Calculated properties

formula  case  functional  remark  energy relative to the bulk rutile (P42/mnm) phase and free HF and H2O at 0 K [meV per cation]  energy of the bulk counterpart above bulk rutile (P42/mnm) [meV per cation]
freestanding anatase (I41/amd) TiO$_{2}$ (100) slab with 8 cation layers  2×1 cell, with 2 × (O replaced by 2 F) on each face per 72 Å² cell  PBEsol on r2SCAN+rVV10 geometries  not checked against measurements; these methods wrongly put other TiO2 phases below rutile  -56.2  -63.4